First-principles data

We ran SevenNet-l3i5+D3(BJ) (machine-learned potential) on W2SSe2Te [No. 156] (P3m1 configuration, 9% heteroatomic pairs) (remark: doubtful: a label or description may not fit the structure that was computed) and found that its ΔE relative to the P3m1 ordered structure (22% unlike pairs) is -1.718 meV per atom.